Calculated properties

MnZr$_2$ (space group P-3m1) | DFT-r2SCAN | largest magnetic moment from the spin density integrated over an atomic sphere: 3.79 Bohr magnetons